clean W(110), inhibitor layer of (diethylamino)trimethylsilane (bound by SiMe3(NEt2) → SiC7H18N* + ½ H2), 1.48 nm² cell, 0.7 molecules per nm² / r2SCAN+rVV10 / mean length of the Si-W bonds to the surface 3.15 Å / mean length of the C-W bonds to the surface 2.36 Å / mean length of the N-W bonds to the surface 2.45 Å / mean Bader charge of a molecule's largest adsorbed fragment -0.62 e / change in the cell's dipole moment from the uninhibited surface (positive if its positive end points outward) 1.02 e Å